Calculated properties

B2GP-PLYP-D3(BJ)//ωB97X-D3(BJ) run on gaseous Cu(nacnac)(OH2), name: aqua(N,N'-dimethyl-2,4-pentanediiminato)copper (remark: not checked against measurements; the ion is at best metastable) finished: negative-ion vertical detachment energy (ion made up of loosely held fragments) = 0.37 eV